Computed values

| Formula | Symmetry | System | Method | Remark | Result |
|---|---|---|---|---|---|
| amorphous GeSe2 | - | reaction Se-Se + HF → Se-F + H-Se of one molecule with one Se-Se bond, mean over 2 typical bonds | r2SCAN+rVV10 | this method missed its lab check on reaction energies; a learned potential made the glass; many such bonds gave no path; at some sites the attacked bond doesn't fully break | reaction energy (from the free gas and the empty glass, negative if favourable) 1.40 eV |
| W(110) (clean surface) | - | reaction Mo(C6H6)2 → C12H11Mo* + H* (by C-H scission) at a full inhibitor layer of acetylacetone (enol) (bound by Hacac → C5H7O2* + ½ H2; 2.7 per nm²), less one molecule per cell,, 1.48 nm² cell, gas at 10 Pa | transition-state theory on rev-vdW-DF2//r2SCAN+rVV10 | not checked against measurements; a spectator ligand has slipped on or left its metal; a structure isn't fully relaxed; other bonds change too; with estimated vibrations | log10 of the reaction probability per collision (250 °C) 0.0 |
| GaN | P63mc | ordered alloy with Fe on 1 of 8 Ga sites, wurtzite structure, neutral Ga7FeN8 cell of symmetry P3m1, in tension along [0001], other stresses relaxed | HSE06 on r2SCAN geometries | on a coarse k-mesh that may miss the band edges | band gap (from the highest filled to the lowest empty level, so zero if the guest adds carriers, at r2SCAN's highest stress) 1.46 eV |
| gas-phase reaction SiH3Me + HF → SiH3F + CH4 | - | - | transition-state theory on PBE0-D3(BJ) | not checked against measurements; the barrier from the reactants' complex may be much higher | log10 of the rate per molecule in s⁻¹ under 100 Pa of the co-reactant (200 °C) -12.4; log10 of the rate per molecule in s⁻¹ under 100 Pa of the co-reactant (300 °C) -9.7; log10 of the rate per molecule in s⁻¹ under 100 Pa of the co-reactant (400 °C) -7.8 |